First-principles data

Calculations on BCl3 adsorbed on chlorinated monoclinic HfO2(-111), with 2.3 terminal Cl and 6.9 bridging Cl per nm² (coverage 0.76 per nm², intact) with rev-vdW-DF2//r2SCAN+rVV10 (remark: not checked against measurements) yield an adsorption energy, negative when adsorption is favourable of -0.31 eV.
Calculations on gaseous SiMe2Ph (name: dimethyl(phenyl)silicon) with ωB97M-V//ωB97X-D3(BJ) yield a cation relaxation energy (E_relaxed − E_neutral geometry) of -0.96 eV and an energy of the relaxed anion relative to the anion at the neutral geometry of -0.50 eV.
Calculations on the reaction Mo(N(CH3)2)3* → Mo(N(CH3)2)2* + N(CH3)2* on Mo(321) with r2SCAN+rVV10//rev-vdW-DF2 (remark: the same calculation in rev-vdW-DF2 missed its lab check) yield an activation energy from the adsorbed reactant of 0.02 eV.
Calculations on the reaction O-H* + Mo(MeCp)(CO)2(NO) → O-Mo(CO)2(NO)* + MeCpH (Mo(MeCp)(CO)2(NO) = dicarbonyl(methylcyclopentadienyl)(nitrosyl)molybdenum) on amorphous Al2O3 surface with an OH density of 7.2 nm⁻² (1.11 nm² cell) with rev-vdW-DF2//r2SCAN+rVV10 (remark: not checked against measurements; one patch of a glass that a learned potential made; the slab has a lower form) yield a ΔE_rxn (separated reactants → adsorbed products) of 0.05 eV, a ΔE_rxn (separated reactants → separated products) of 0.73 eV, a reaction energy from the separated reactants to the separated products, with the surface annealed of 0.52 eV and a desorption energy E_des of the gas-phase product of 0.68 eV.
Calculations on the gas-phase ion-pair formation e⁻ + Ir(MeCp)(C2H4) → Ir(MeCp)⁻ + C2H4⁺ + e⁻ with r2SCAN-D4//ωB97X-D3(BJ) (remark: not checked against measurements) yield a 0 K thermochemical threshold energy of 12.07 eV.
Calculations on O-site Cl in amorphous In-Ga mixed oxide ([In]:[Ga] = 2:1) (at an O site originally bonded to Ga at 1.85 Å, In at 2.07 Å, In at 2.11 Å) with HSE06 (remark: a learned potential made the glass; not checked against measurements; one site in one model; may include the glass's own relaxation) yield a trap depth Ec − Et (+1/−1) of -1.57 eV.
Calculations on a vacancy of C in C (Fd-3m) (net spin 0 μB at charge 0 and 1 μB at charge -1, in a metastable form at charge -1) with r2SCAN (remark: the spin is unsure; may be a broken-symmetry spin state) yield a mass-weighted displacement ΔQ between charge states 0 and -1 of 0.36 amu^½ Å and a maximum atomic displacement between charge states 0 and -1 of 0.04 Å.
With DD-PBE0, we obtain for chlorine substituting for oxygen in amorphous indium gallium zinc oxide (In:Ga:Zn = 1:3:2) (at an O site originally bonded to Ga at 1.84 Å, Ga at 1.85 Å, Zn at 1.99 Å, Fermi level at the conduction band minimum, against ½Cl2 and ½O2) (remark: a learned potential made the glass; not checked against measurements; one site in one model; includes a lasting rearrangement of the glass) a charged-state formation energy (q = -1) of 2.29 eV.